B2GP-PLYP-D3(BJ)//ωB97X-D3(BJ) gives the gas-phase dissociative ionization e⁻ + As(iPr)Cl2 → AsCl2 + iPr⁺ + 2 e⁻ (remark: not checked against measurements) an Eth (thermochemical, 0 K) of 9.83 eV.